* amorphous InGaZnO4, In atom (bonded to 5 O; to 6 O without the defect; 2.54 Å from the defect) at an O vacancy (charge 0; the missing O was bonded to 1 In, 1 Ga and 1 Zn; nearest metals Zn at 1.7 Å, Ga at 1.7 Å, In at 2.5 Å, Ga at 2.6 Å and In at 2.9 Å): HSE06 on r²SCAN geometries (remark: such values missed their lab check, which had only other elements; a learned potential made the glass; includes a lasting rearrangement of the glass) nuclear quadrupole interaction constant C_Q(¹¹⁵In) 228 MHz